Simulation summary

formula	space group	case	method	remark	minimum first-shell distance around W [angstrom]
Bi2WO6	Aea2	at 6 GPa	DFT (r2SCAN)	doubtful: two programs disagree under PBEsol	1.798